1. ZnTcF₆ (R3̄, no. 148): r2SCAN shear modulus 27 GPa, Young's modulus 62 GPa
2. LuMgPb (P6̄2m, no. 189), treated as non-magnetic: r2SCAN formation energy -0.34 eV per atom
3. Ba₂MgSb₂ (Ibam, no. 72): r2SCAN+rVV10 volume 37.4 Å³ per atom
4. K₃CoF₆ (P2₁/c, no. 14): r2SCAN+U energy to give off F2 4.37 eV per molecule, mass that the first step gives off as F2 6.5 %